[transition-state theory on r2SCAN-D4//PBE0-D3(BJ)] gas-phase reaction WBr6 + H2O → WBr5(OH) + HBr (remark: not checked against measurements; the barrier from the reactants' complex may be much higher): log10 of the rate per molecule in s⁻¹ at a co-reactant partial pressure of 100 Pa and 200 °C = -4.6, log10 of the rate per molecule in s⁻¹ at a co-reactant partial pressure of 100 Pa and 300 °C = -3.2, log10 of the rate per molecule in s⁻¹ at a co-reactant partial pressure of 100 Pa and 400 °C = -2.3
[transition-state theory on PBE0-D3(BJ)] gas-phase reaction Y(OiPr)3 + NH3 → Y(NH2)(OiPr)2 + iPrOH (remark: not checked against measurements; the saddle lies below the separated products; the reactants first form a complex; the barrier from the reactants' complex may be much higher): log10 of the rate per molecule in s⁻¹ at a co-reactant partial pressure of 100 Pa and 200 °C = -0.7, log10 of the rate per molecule in s⁻¹ at a co-reactant partial pressure of 100 Pa and 300 °C = 0.9, log10 of the rate per molecule in s⁻¹ at a co-reactant partial pressure of 100 Pa and 400 °C = 2.0
[transition-state theory on PBE0-D3(BJ)] the gas-phase reaction Rh(iPr-amd)(cod) + NH3 → Rh(NH2)(cod) + HiPr-amd, cod: 1,5-cyclooctadiene, iPr-amd: N,N'-diisopropylacetamidinato (remark: not checked against measurements; the saddle lies below the separated products; the barrier from the reactants' complex may be much higher): log10 of the rate per molecule in s⁻¹ at a co-reactant partial pressure of 100 Pa and 200 °C = -4.6, log10 of the rate per molecule in s⁻¹ at a co-reactant partial pressure of 100 Pa and 300 °C = -2.0, log10 of the rate per molecule in s⁻¹ at a co-reactant partial pressure of 100 Pa and 400 °C = -0.2
[transition-state theory on ωB97M-V//PBE0-D3(BJ)] the gas-phase reaction Zr(OMe)4 + NH3 → Zr(NH2)(OMe)3 + MeOH (remark: not checked against measurements; the saddle lies below the separated products; the barrier from the reactants' complex may be much higher): log10 of the rate per molecule in s⁻¹ at a co-reactant partial pressure of 100 Pa and 200 °C = -1.7, log10 of the rate per molecule in s⁻¹ at a co-reactant partial pressure of 100 Pa and 300 °C = -0.8, log10 of the rate per molecule in s⁻¹ at a co-reactant partial pressure of 100 Pa and 400 °C = -0.1
[transition-state theory on r2SCAN-D4//PBE0-D3(BJ)] gas-phase reaction Ru(MeCp)(dmpd) + NH3 → Ru(dmpd)(NH2) + MeCpH, dmpd: 2,4-dimethylpentadienyl (remark: not checked against measurements; the saddle lies below the separated products; the barrier from the reactants' complex may be much higher): log10 of the rate per molecule in s⁻¹ at a co-reactant partial pressure of 100 Pa and 200 °C = -15.8, log10 of the rate per molecule in s⁻¹ at a co-reactant partial pressure of 100 Pa and 300 °C = -12.7, log10 of the rate per molecule in s⁻¹ at a co-reactant partial pressure of 100 Pa and 400 °C = -10.6
[transition-state theory on ωB97M-V] gas-phase reaction AlCl3 + H2S → AlCl2(SH) + HCl (remark: not checked against measurements; the saddle lies below the separated products; the barrier from the reactants' complex may be much higher): log10 of the rate per molecule in s⁻¹ at a co-reactant partial pressure of 100 Pa and 200 °C = 1.0, log10 of the rate per molecule in s⁻¹ at a co-reactant partial pressure of 100 Pa and 300 °C = 1.4, log10 of the rate per molecule in s⁻¹ at a co-reactant partial pressure of 100 Pa and 400 °C = 1.6
[transition-state theory on PBE0-D3(BJ)] gas-phase reaction ZnEt2 + H2S → ZnEt(SH) + C2H6 (remark: not checked against measurements; the barrier from the reactants' complex may be much higher): log10 of the rate per molecule in s⁻¹ at a co-reactant partial pressure of 100 Pa and 200 °C = -3.5, log10 of the rate per molecule in s⁻¹ at a co-reactant partial pressure of 100 Pa and 300 °C = -2.5, log10 of the rate per molecule in s⁻¹ at a co-reactant partial pressure of 100 Pa and 400 °C = -1.7
[transition-state theory on ωB97M(2)//PBE0-D3(BJ)] gas-phase reaction B(NEt2)3 + H2S → B(NEt2)2(SH) + HNEt2 (remark: not checked against measurements; the barrier from the reactants' complex may be much higher): log10 of the rate per molecule in s⁻¹ at a co-reactant partial pressure of 100 Pa and 200 °C = -6.3, log10 of the rate per molecule in s⁻¹ at a co-reactant partial pressure of 100 Pa and 300 °C = -4.7, log10 of the rate per molecule in s⁻¹ at a co-reactant partial pressure of 100 Pa and 400 °C = -3.6
[transition-state theory on ωB97M-V//PBE0-D3(BJ)] the gas-phase reaction HfMe4 + H2O → HfMe3(OH) + CH4 (remark: not checked against measurements; a structure keeps a stray imaginary mode; the reactants first form a complex; the barrier from the reactants' complex may be much higher): log10 of the rate per molecule in s⁻¹ at a co-reactant partial pressure of 100 Pa and 200 °C = 3.6, log10 of the rate per molecule in s⁻¹ at a co-reactant partial pressure of 100 Pa and 300 °C = 3.5, log10 of the rate per molecule in s⁻¹ at a co-reactant partial pressure of 100 Pa and 400 °C = 3.5
[transition-state theory on ωB97M-V//PBE0-D3(BJ)] gas-phase reaction LaMe3 + NH3 → LaMe2(NH2) + CH4 (remark: not checked against measurements; the reactants first form a complex; the barrier from the reactants' complex may be much higher): log10 of the rate per molecule in s⁻¹ at a co-reactant partial pressure of 100 Pa and 200 °C = 7.0, log10 of the rate per molecule in s⁻¹ at a co-reactant partial pressure of 100 Pa and 300 °C = 6.2, log10 of the rate per molecule in s⁻¹ at a co-reactant partial pressure of 100 Pa and 400 °C = 5.7
[transition-state theory on PBE0-D3(BJ)] gas-phase reaction Zr(OEt)4 + HF → ZrF(OEt)3 + EtOH (remark: not checked against measurements; the reactants first form a complex; the barrier from the reactants' complex may be much higher): log10 of the rate per molecule in s⁻¹ at a co-reactant partial pressure of 100 Pa and 300 °C = 6.4, log10 of the rate per molecule in s⁻¹ at a co-reactant partial pressure of 100 Pa and 400 °C = 5.9
[transition-state theory on ωB97M(2)//PBE0-D3(BJ)] the gas-phase reaction Hf(OEt)4 + H2O → Hf(OH)(OEt)3 + EtOH (remark: not checked against measurements; the saddle lies below the separated products; the reactants first form a complex; the barrier from the reactants' complex may be much higher): log10 of the rate per molecule in s⁻¹ at a co-reactant partial pressure of 100 Pa and 200 °C = 2.1, log10 of the rate per molecule in s⁻¹ at a co-reactant partial pressure of 100 Pa and 300 °C = 1.9, log10 of the rate per molecule in s⁻¹ at a co-reactant partial pressure of 100 Pa and 400 °C = 1.9